Computed values

Formula & System & Functional & Remark & WBI of the Ge–H bond to the leaving group & net atomic charge of the germanium centre from intrinsic atomic orbitals [e] & IAO atomic charge on the departing H atom [e] & Wiberg bond index of the forming Ge–O bond \\
\hline
the transition state in the aqueous oxidation of the Ge-H bond of GeH3-H by peracetic acid with HF & 3 further explicit waters, etchant at 1 mol/L, its parts already together, one-step oxidation; at this point: Ge-O forms, H-O forms, Ge-H breaks, O-O breaks and H transfer & ωB97M-V/SMD//B3LYP-D4 & probably too high, as this functional overestimates saddles with a long O-O bond & 0.65 & 0.48 & 0.01 & 0.12 \\